With HSE, we obtain for CaCuNiGa2 (#119) a formation energy per atom of -0.34 eV/atom.
With r²SCAN, we obtain for BeZnTe2 (#31) (-2.4% uniaxial strain along [001]) a low-frequency dielectric constant of 9.4.